Imm2 Cu2SnTe3(121) on Pnma Mg2SiO4(100)
functional: r2SCAN+rVV10
shortest interfacial contact distance: 2.29 angstrom
interfacial dipole: 1.43 eV

fcc Pt(100)/orthorhombic SrBi₂Ta₂O₉(100) interface
functional: r2SCAN+rVV10
shortest interfacial contact distance: 2.01 angstrom
interfacial dipole: -0.58 eV

hexagonal LaGa₂(0001)/trigonal ZrSe₂(0001) interface
functional: r2SCAN+rVV10
shortest interfacial contact distance: 2.83 angstrom
interfacial dipole: -1.95 eV

hexagonal Ru(101̄0)/M'-GdTaO₄(001) interface
functional: r2SCAN+rVV10
shortest interfacial contact distance: 2.00 angstrom
interfacial dipole: 0.00 eV

hexagonal Sc₅Ge₃(101̄1)/monoclinic In₆S₇(001) interface
functional: r2SCAN+rVV10
shortest interfacial contact distance: 2.44 angstrom
interfacial dipole: -1.47 eV

Pm-3m NbO(100) on Imma Zn2SnO4(001) [spinel (100)]
functional: r2SCAN+rVV10
shortest interfacial contact distance: 2.09 angstrom
interfacial dipole: -0.08 eV

hexagonal YGa₂(101̄1)/tetragonal SnO₂(100) interface
functional: r2SCAN+rVV10
shortest interfacial contact distance: 1.88 angstrom
interfacial dipole: -1.77 eV

CsCl-type ThTe(100)/rhombohedral KNdS₂(101̄4) interface
functional: r2SCAN+rVV10
shortest interfacial contact distance: 2.86 angstrom
interfacial dipole: 1.42 eV

P6/mmm TaB2(0001) on P63/mmc MoS2(0001)
functional: r2SCAN+rVV10
shortest interfacial contact distance: 2.48 angstrom
interfacial dipole: -0.16 eV

P63/mmc Ru(10-11) on P6322 SrTa4O11(10-12)
functional: r2SCAN+rVV10
shortest interfacial contact distance: 1.98 angstrom